Calculated properties

Crystal, Symmetry, System, Method, Remark, Result
B19 MoRh, -, "after r2SCAN structural relaxation, unit cell with b < a < c", HSE, the lattice has imaginary phonons at 295 K in one or more functionals, G/A (ballistic) across (111) 1.26 ×10¹⁵ S/m²
dissociation of adsorbed Hf(NH2)Cl4 into adsorbed Hf(NH2)Cl3 and Cl on the Hf/N-terminated HfN(100) surface, -, -, harmonic transition-state theory on optB88-vdW//rev-vdW-DF2, the same calculation in rev-vdW-DF2 missed its lab check on barriers; the program warned about an electronic state, "lg(k_fwd/s⁻¹) at 200 °C 5.6; lg(k_fwd/s⁻¹) at 300 °C 6.8; lg(k_fwd/s⁻¹) at 400 °C 7.7; log10 of the site-normalized backward rate constant in s⁻¹ at unit coverages, 300 °C 2.9"
zircon-type hafnium(IV) silicate, -, "Si-on-Hf antisite, charge +1, spin 1/2, about C1 symmetry, nucleus: O with 1 Si at 1.63 Å and 2 Hf at 2.13 to 2.23 Å, 2.67 Å from the atom with the most spin", HSE, "a lower, rearranged state exists", principal component of A(¹⁷O) with the smallest absolute value 1.67 MHz; ¹⁷O A-tensor eigenvalue of intermediate magnitude 1.97 MHz; oxygen-17 hyperfine interaction tensor eigenvalue farthest from zero -19.9 MHz; core-polarization contribution to the ¹⁷O isotropic hyperfine coupling constant 5.84 MHz
the gas-phase reaction AsI2 → AsI + I, -, -, a collision-limit estimate on ωB97M-V//PBE0-D3(BJ), not checked against measurements, "log10 k∞ (s⁻¹), upper bound, 200 °C -4.2; log10 k∞ (s⁻¹), upper bound, 300 °C -0.8; log10 k∞ (s⁻¹), upper bound, 400 °C 1.6"
(CuH)2(g) → 2 CuH(g), -, -, r2SCAN-D4//ωB97X-D3(BJ), not checked against measurements, energy required to break the bond at T = 0 K 1.45 eV
isolated slab with 8 metal-atom layers built from bulk ferroelectric Pca21 HfO2 in the (101) orientation, -, "polar axis along c, clean surfaces", r2SCAN+rVV10, not checked against measurements; it may have no barrier to the lower form; only metastable, average Bader charge per cation in cation layer 1 from the P+ surface 2.57 e; average Bader charge per cation in cation layer 2 from the P+ surface 2.64 e; average Bader charge per cation in cation layer 3 from the P+ surface 2.66 e; average Bader charge per cation in cation layer 4 from the P+ surface 2.66 e; average Bader charge per cation in cation layer 5 from the P+ surface 2.66 e; average Bader charge per cation in cation layer 6 from the P+ surface 2.67 e
solid Cu3(C5ClF6N2)3 (C5ClF6N2 has SMILES FC(F)(F)c1n[n-]c(C(F)(F)F)c1Cl), -, "molecular solid, space group P-1, 2 f.u. per primitive cell, ordered approximation to the disordered crystal", rev-vdW-DF2, -, density 2.399 g/cc
an adatom of F on free-standing monolayer phosphorene, -, -, rev-vdW-DF2, -, stable charge state at midgap Fermi level 0.00 e
4H-SiC(0001) with all other sites capped by H, -, "reaction GeH4(g) → GeH3* + H* (dissociative adsorption) at two neighbouring top atoms (bare Si and bare Si), periodic surface cell, 0.98 nm²", rev-vdW-DF2//r2SCAN+rVV10, not checked against measurements; its electronic state is in doubt; other bonds change too, "reaction energy ΔE, separated reactants → product -1.95 eV"
tantalum monoarsenide (TaAs), I4_1md, "freestanding 1.12 nm thick membrane with (112) surface orientation, made, 10 atomic layers thick, inequivalent surfaces, Ta termination on top, current in the [11-1] direction at 300 K", r²SCAN, "not checked against measurements; magnetic here, unlike the bulk, perhaps spuriously; functionals differ widely on its moments; very sensitive to the Fermi level", Sharvin conductance per unit width with EF shifted by -0.2 eV 1.09 G₀/nm; Sharvin conductance per unit width with EF shifted by -0.1 eV 0.834 G₀/nm; Sharvin conductance per unit width with EF shifted by +0.1 eV 2.19 G₀/nm; Sharvin conductance per unit width with EF shifted by +0.2 eV 3.73 G₀/nm
a-InGaZnO4 model prepared by cooling at 270 K/ps, -, "Ga atom (bonded to 4 O at 1.80 to 1.89 Å) (the lower in coupling of 2 such), sample 8, generated by quenching, no defect introduced", LAK on r2SCAN geometries, such values missed their lab check; a learned potential made the glass, ⁷¹Ga quadrupole coupling constant (C_Q) -20.1 MHz
Σ = 3 (111) symmetric tilt boundary about [1-10] in bcc molybdenum decorated with interstitial carbon, -, "GB coverage: 1 C/(0.17 nm²), loading: tension along the GB normal, T: 0 K, lateral lattice: fixed, bicrystal: 30 sites, min. width: 4.5 Å, GB spacing: 14 Å, strain reference: clean bicrystal length", r²SCAN, -, distance between the C-Mo neighbours that the load stretches most (at 0% strain) 2.12 Å; distance from the center of the largest void to the nearest nucleus at 0% strain 2.0 Å
amorphous Si3N4 with 4.3 NH2 and 4.3 NH per nm², -, "reaction NH2* + Si(OH)(OtBu)3 → C12H27O4Si* + NH3 (Si(OH)(OtBu)3 = tris(tert-butoxy)(hydroxy)silane), 1.16 nm² cell, gas at 10 Pa", transition-state theory on rev-vdW-DF2//r2SCAN+rVV10, this method missed its lab check on sticking probabilities; a lower path may exist; crowded by its periodic images; its edge-sharing tetrahedra may be unusually reactive; one patch of a glass that a learned potential made; the slab has a lower form; with estimated vibrations, "Arrhenius activation energy of the reaction from the adsorbed state at 250 °C 1.17 eV; log k (base 10, k in s⁻¹) for the surface reaction from the adsorbed state at 250 °C -0.1; log10(k_−1/s⁻¹) for the reverse step at 250 °C 1.9; log10 of the reactive uptake coefficient at 250 °C -7.9"
clean Si(001)-2×1 with rebonded SB steps, -, "reaction Si2H6(g) → Si2H5* + H* (dissociative adsorption) at the two atoms of the upper terrace's last dimer (bare Si and bare Si), 4.73 nm² cell", rev-vdW-DF2//r2SCAN+rVV10, "r2SCAN+rVV10 missed its lab check on barriers; the steps were kept buckled, though a level form with spins is lower in some methods", activation energy with respect to the adsorbed reactant 0.37 eV; transition-state energy relative to the separated reactants -0.23 eV; barrier for the reverse reaction 1.92 eV; overall kinetic barrier (largest cumulative energy climb between any state and a later one) 0.37 eV
"In-Ga-Zn oxide (amorphous, 1:3:2 metal atomic ratio)", -, "O atom (bonded to 1 Ga and 2 Zn; 3.28 Å from the defect) at an O vacancy holding one H (charge +1; as H on metal; the missing O was bonded to 1 In, 1 Ga and 1 Zn; nearest metals Zn at 1.7 Å, Ga at 2.0 Å, In at 2.6 Å, Ga at 3.1 Å and Ga at 3.2 Å)", r²SCAN, "not checked against measurements; a learned potential made the glass; without the cell's charged background, about 0.2 eV higher per unit of positive charge; with the core hole its sign may differ", initial-state O 1s core-level binding energy shift relative to the O average in the defect-free film -0.15 eV; initial-state O 1s core-level binding energy shift relative to the same atom in the defect-free structure 0.04 eV
CF2I⁻ formation through loss of neutral CF3 in DEA to gaseous C2F5I, -, parent molecule: pentafluoroiodoethane, r2SCAN-D4//ωB97X-D3(BJ), not checked against measurements, thermochemical reaction threshold ΔE(0 K) 1.19 eV
elementary step SiH3OC(CH3)(CHC(CH3)(O))(ads) → acac(ads) + SiH3(ads) on the Co(0001) surface, -, acac: acetylacetonate, harmonic transition-state theory on RPBE//rev-vdW-DF2, "a lower, chelated state may have been missed; the path may rise further; it probably has a faster way to split; only an estimate, as no saddle converged; further bonds break past the saddle; the reactant is unbound in this method, so this means little", lg(k_fwd/s⁻¹) at 200 °C 13.0; lg(k_fwd/s⁻¹) at 300 °C 13.1; lg(k_fwd/s⁻¹) at 400 °C 13.1
"In-Ga-Zn oxide (amorphous, 1:2:1 metal atomic ratio)", -, "H atom (neighbours Ga at 1.60 Å (which has 4 O); nearest O at 2.57 and 2.58 Å) at interstitial H (charge -1; as H on metal; nearest metals Ga at 1.6 Å, Ga at 2.4 Å, Ga at 2.7 Å, Ga at 2.8 Å and Zn at 3.4 Å)", HSE06 on r2SCAN geometries, "such values missed their lab check, which had only other elements; a learned potential made the glass; usually not the lowest form at this charge", ²H QCC (C_Q) 0.065 MHz; EFG asymmetry parameter η 0.10
bare Cu(111), -, "reaction Ta(NMe2)5 → C10H29N5Ta* + H* (by C-H scission; Ta(NMe2)5 = pentakis(dimethylamido)tantalum) at a full inhibitor layer of acetic acid (bound by AcOH → C2H3O2* + ½ H2; 6.7 per nm²), less one molecule per cell,, 1.48 nm² cell, gas at 10 Pa", transition-state theory on optB88-vdW//r2SCAN+rVV10, "not checked against measurements; the inhibitors move aside, over an unknown barrier; with estimated vibrations", "Arrhenius activation energy of the reaction from the adsorbed state at 250 °C 1.76 eV; log k (base 10, k in s⁻¹) for the surface reaction from the adsorbed state at 250 °C -2.8; log10(k_−1/s⁻¹) for the reverse step at 250 °C -1.3; log10 of the reactive uptake coefficient at 250 °C -13.5"
"thermal ALD of Ni2Si on Ni-terminated δ-Ni2Si(100) (axes b < a < c) from Ni(iPr-amd)2, then Si2H6", -, "doses: 10 Pa for 2 s then 100 Pa for 10 s, with 5 s purges, iPr-amd: N,N'-diisopropylacetamidinate", a mean-field microkinetic model on optB88-vdW//rev-vdW-DF2 (worse than guessing on published processes), "this model missed its lab check; growth from the precursor alone may be false; the model has no sink for the precursor's carbon, so any that stays limits growth; saturation is unsure, as dense layers rebuild the surface; unlimited, CVD-like growth from an endless supply of gas, off the film's composition, with solid C favoured", net growth per cycle (GPC) of Ni at 100 °C 0.22 atoms/nm²; net growth per cycle (GPC) of Si at 100 °C 0.44 atoms/nm²; net growth per cycle (GPC) of Ni at 400 °C 2000 atoms/nm²; net growth per cycle (GPC) of Si at 400 °C 4000 atoms/nm²
CH2COH(a) → CHCOH(a) + H(a) on the Ni(111) facet, -, -, RPBE//rev-vdW-DF2, the saddle is mainly another motion than the bond's breaking, "ETS − EIS, with the adsorbed reactant as initial state 0.28 eV"
asymmetric 21.8° grain boundary (1 -5 3)/(1 -17 5) (Σ21) in L12 Al3Sc, -, -, LAK + Landauer transport, the same calculation in r2SCAN missed its lab check on pure metals' clean boundaries, resistance–area product (RA) 1.67 fΩ m²; average reflection probability R for electrons incident from the (1 -5 3) grain 48.5 %; average reflection probability R for electrons incident from the (1 -17 5) grain 49.0 %; ballistic Landauer conductance per unit area 0.2923 ×10¹⁵ S/m²
wurtzite Al0.67Sc0.33N co-doped with Mg (4.17% of cation sites) and Ti (4.17% of cation sites), -, "zero stress, one Al28Sc16Ti2Mg2N48 special quasirandom structure (SQS)", GGA-PBEsol, the same calculation in r2SCAN+rVV10 missed its lab check, square of the thickness-mode electromechanical coupling factor kt 28.8 %
zinc-blende ZnSe, F-43m, "interstitial H, ground-state configuration along the migration path", GGA-PBEsol, not checked against measurements, "lowest of the three principal elastic dipole components, charge +1, Fermi level pinned to the VBM (positive = lattice dilation) 5.4 eV; intermediate principal double-force moment of the defect (elastic dipole, positive = expansive), charge +1, Fermi level at the top of the valence band 5.4 eV; largest eigenvalue of the defect force-dipole tensor at charge +1, with the Fermi level at the valence band edge (positive when the defect expands the lattice) 7.5 eV"
SiMe4 adsorbed on bare Ti(0001), -, molecularly adsorbed at 0.84 per nm², r2SCAN+rVV10, the slab's magnetism is unchecked; the slab's magnetism is probably much exaggerated, "surface deformation energy 0.06 eV; energy cost of distorting the adsorbate from its free geometry to its adsorbed geometry 0.03 eV; adsorbate-slab interaction energy, excluding deformation energies -0.49 eV; ΔEc,nl on adsorption (nonlocal dispersion term) -0.31 eV"
polar orthorhombic (Pca21) HfO2 with V on 3.12% of the cation sites and N on 1.56% of the anion sites, -, "stress-free, one quasi-random Hf31VO63N cell", r2SCAN+rVV10, -, effective coordination of N atoms 1.0; mean bond length at N sites 1.644 Å
wurtzite gallium mononitride, P6_3mc, "interstitial F, net magnetization 1 μB (q = 0), 0 μB (q = -1)", HSE06 + one-dimensional multiphonon theory, "one charge is never the lowest (negative U); from an extrapolated curve; other routes probably dominate; such values missed their lab check badly, and real capture can be far faster", "σp(T = 300 K) for direct multiphonon capture of a hole at a defect of charge -1 5.9e-19 cm²; σp(T = 150 K) for direct multiphonon capture of a hole at a defect of charge -1 4e-20 cm²; σp(T = 450 K) for direct multiphonon capture of a hole at a defect of charge -1 1.8e-18 cm²; direct multiphonon hole capture coefficient at room temperature for the defect in charge state -1 5.9e-12 cm³/s; Ea(σp) near 300 K, q = -1 before capture 0.08 eV"
bixbyite In2O3, Ia-3, "interstitial O, charge 0, C1 symmetry, atom: the defect's O, with 1 O and 2 In as neighbours", r²SCAN, -, Einstein wavenumber ν̃_E in the stiffest direction with the remaining atoms held fixed 689 cm^-1; Einstein wavenumber along the intermediate principal axis (all other atoms fixed) 508 cm^-1; lowest vibrational wavenumber from the single-atom partial Hessian (all other atoms frozen) 208 cm^-1
wurtzite AlN carrying Ti on the cation sublattice at 4.17% site occupancy and C on the anion sublattice at 4.17% site occupancy, -, "zero stress, single Al46Ti2C2N46 SQS, monodomain state", LDA, not checked against measurements, elastic modulus C11 385 GPa; elastic modulus C12 147 GPa; elastic modulus C13 116 GPa; elastic modulus C33 348 GPa; elastic modulus C44 113 GPa
gas-phase reaction TeMeCl → TeCl + Me, -, -, ωB97M-V//PBE0-D3(BJ), spin-orbit coupling is treated only roughly, BDE at 298 K 218.1 kJ mol⁻¹; Gibbs free energy of reaction at 298 K and 1 bar 178 kJ mol⁻¹; Gibbs free energy of reaction at 500 K and 1 bar 151 kJ mol⁻¹; Gibbs free energy of reaction at 700 K and 1 bar 123 kJ mol⁻¹
Ir(111) surface with a 1/4 ML (2×2) oxygen overlayer in fcc hollow sites, -, "C atom (bonded to 2 C and 2 Co) of intact adsorbed dicobalt hexacarbonyl tert-butylacetylene, at a coverage of 0.98/nm²", r2SCAN ΔSCF on r2SCAN+rVV10 geometries, "its lab check passed, but had no case like this; at best metastable, as a reacted form is lower", "binding energy of the C 1s photoemission line (zero at the Fermi level, calibrated using one measured line) 283.99 eV"
Ta4N5, I4/m, "Al on Ta's site, rich limits set by the pure elements or spontaneous vacancies, ignoring other compounds", RPBE on r2SCAN geometries, not checked against measurements, "defect formation energy of dissolved Al, Ta-rich chemical potentials, bulk Al reference 0.48 eV; defect formation energy of dissolved Al, N-rich chemical potentials, bulk Al reference -1.29 eV"